According to DFT-r2SCAN, GaAl₂As₂Sb (Imm2) has a volume of 24.8 Å³/atom. According to DFT-HSE06, Sc2Cu2C (R-3m) (on the lattice of Sc2Ag2C) has a density of states within about 0.2 eV of the Fermi level of 0.339 states/eV per atom. At the DFT (LDA) level, AuSbO₄ (I4̄) shows a hole mass (harmonic mean over directions) of 2.014 m_e. According to DFT-HSE06, L10 AuCu (P4/mmm) (under uniaxial strain of -2% in the [100] direction) (remark: without LO-TO splitting) has a highest zone-center phonon of 186 cm-1. According to r²SCAN+D3(BJ)-ATM+SOC, Cs₅RbAu₄I₂ (C2/m) has an energy of mixing from Cs3Au2I and Rb3Au2I in the Immm structure of -0.311 meV/atom. According to vdW-DF3-opt2, TaTi3Co2 (Fmm2) has a volume of 14.5 Å³/atom. According to PET-OMAD-S (machine-learned potential), SnGeSeTe (R3m) (biaxial ε∥ = -3%, (0001) plane) has an energy relative to the unstrained cell of 8.346 meV/atom and a mean in-plane stress, positive in tension of -1.751 GPa. At the DFT-PBEsol level, KAgCl₂ (R3̄m) shows a formation energy of -1.15 eV/atom. At the r²SCAN+SOC level, AgPdCuSn (I4̄m2) shows a calculated band gap of 0.00 eV. According to PET-MAD-S 1.6 (machine-learned potential), Au₃TaSe₂Te₂ (Cmm2) has a formation energy of -0.34 eV/atom. At the DFT-PBEsol level, LiHfRhPb (F4̄3m) (remark: doubtful) shows an electron effective mass of 2.33 m_e. At the DFT-PBEsol level, half-Heusler HfPtGe (under uniaxial strain of +3.6% in the [001] direction) (remark: without LO-TO splitting) shows a highest zone-center phonon of 185 cm-1.